Computed values

[r²SCAN+rVV10] α-cristobalite SiO2(101) with 4.9 single silanols per nm², loss peak (mostly the O-H stretch of weakly hydrogen-bonded OH bonded to Si; the higher in wavenumber of 2 such) in the infrared difference spectrum (after less before, reacting groups only, field normal to the surface, 20 cm-1 line width) of the step Al-O-H* + HfCl4 → Al-O-HfCl3* + HCl (earlier: AlMe3 monomer binds at O-H and loses Me as CH4, then H2O replaces the grafted group's Me with OH, releasing CH4 (twice)), 1.6 nm² cell (remark: not checked against measurements; the product may have lower forms): infrared intensity lost (per cell, as that of one line of the same height) = 35 km/mol
[r²SCAN+rVV10] amorphous InGaZnO4 with a surface OH density of 6.9 nm⁻², loss peak (mostly the antisymmetric C-H stretch of CH3 bonded to N; the lower in wavenumber of 2 such) in the infrared difference spectrum (after less before, reacting groups only, field normal to the surface, 20 cm-1 line width) of the step O-H* + O-SiMe2(NMe2)* → (O)2SiMe2* + HNMe2 (earlier: SiMe2(NMe2)2 binds at O-H and loses NMe2 as HNMe2), computational cell 1.2 nm² in area (remark: not checked against measurements; one small patch, and a learned potential made the glass; the product may have lower forms): infrared intensity lost (per cell, as that of one line of the same height) = 14 km/mol
[r²SCAN+rVV10] hydroxylated m-HfO2(-111) with 2.3 terminal and 2.3 bridging OH groups per nm², loss peak (mostly the O-H stretch of hydrogen-bonded OH bonded to two Hf) in the infrared difference spectrum (after less before, reacting groups only, field normal to the surface, 20 cm-1 line width) of the step O-H* + TiCl4 → O-TiCl3* + HCl, computational cell 1.3 nm² in area (remark: not checked against measurements; the product may have lower forms): infrared intensity lost (per cell, as that of one line of the same height) = 110 km/mol
[r²SCAN+rVV10] hydroxylated alpha-Al2O3 (0001) carrying 15.3 × 10¹⁴ bridging OH/cm², loss peak (mostly the O-H stretch of hydrogen-bonded OH bonded to two Al; the higher in wavenumber of 2 such) in the infrared difference spectrum (after less before, reacting groups only, field normal to the surface, 20 cm-1 line width) of the step O-SiMe3* + ZnEt2 → O-ZnEt* + SiMe3Et (earlier: SiMe3(NMe2) binds at O-H and loses NMe2 as HNMe2), computational cell 1.4 nm² in area (remark: not checked against measurements; the product may have lower forms): infrared intensity lost (per cell, as that of one line of the same height) = 130 km/mol